formula & space group & system & theory & remark & result \\
\hline
orthorhombic Ag2Au(100) surface & Immm, No. 71 & d_slab = 8.5 Å & HSE06 & doubtful & work function 4.23 eV \\
monoclinic Pb2SrO2Cl2 & C2/m, No. 12 & - & HSE06 & doubtful: it includes the strain energy of another functional's geometry & formation energy -1.73 eV per atom \\
Fe2Co3Ge & P-3m1 & - & PBEsol+DMFT & - & largest lasting moment of a d shell in the paramagnet 2.573 μB; largest instantaneous moment of a d shell 2.776 μB \\
monoclinic AlGa2InN2P2 & Pm, No. 6 & - & r²SCAN & - & volume 16.7 Å³ per atom \\
ScGaN2 & C2/m & neutral N vacancy (next to 2 Ga and 4 Sc), 32-atom cell, from the pure elements & r2SCAN+D3(BJ)-ATM & - & formation energy 3.76 eV \\
tetragonal Ni4Y2GeSb3 & P-4m2, No. 115 & As-on-Sb substitution (4-fold site), 1 out of 12 & r²SCAN & - & substitution energy -0.74 eV \\
tetragonal TiSc4As5 & I4/m, No. 87 & neutral vacant As site (next to 5 Sc and 1 Ti), cell size N_atoms = 40 & r²SCAN & - & mean outward shift of the defect site's first shell of neighbours 0.084 Å; largest shift of a host atom 0.180 Å \\
tetragonal Fe4HfGe2 & P42/mnm, No. 136 & neutral vacant Ge site, cell size N_atoms = 28 & GGA-PBEsol & - & density of states within about 0.4 eV of the Fermi level 0.992 states/eV per atom; spin polarisation near the Fermi level -0.06 %; net spin moment of the cell 19.09 μB; largest spin moment on one atom 1.603 μB \\
tetragonal Mo4VGe3(101) surface & I4/mcm, No. 140 & d_slab = 6.5 Å & PET-MAD-S 1.6 (machine-learned potential) & - & surface energy 2.07 J/m² \\
Ca3Pt4Ga2 & C2/m & (010) surface, 8.5 Å film & HSE06 & - & density of states within about 0.2 eV of the Fermi level 0.406 states/eV per atom \\
rhombohedral Li2KAsBr6(11-20) surface & R-3, No. 148 & d_slab = 10.0 Å & HSE06 & - & calculated smallest direct gap 3.431 eV \\
hexagonal Pd3Co7 & P-6m2, No. 187 & - & AM05 & - & density of states within about 0.4 eV of the Fermi level 1.092 states/eV per atom; spin polarisation near the Fermi level -65.91 %; largest spin moment on one atom 1.881 μB \\